Computed values

Q: What does r²SCAN give for L10 FeNi [P4/mmm]?
A: The total magnetic moment per atom is 1.75 μB/atom.
Measurements on Fe0.5Ni0.5 (alloy, Fm-3m) find a saturation moment per atom of 1.56 μB (single crystal, 300 K, disordered, volume magnetization).

Task: estimate the HSE06 result for tetragonal O<sub>6</sub>PbSrTi<sub>2</sub> [P4/mmm].
Answer: calculated energy gap 3.23 eV
Experimentally, Pb0.5Sr0.5TiO3 (alloy) has an optical gap of 3.55 eV (film).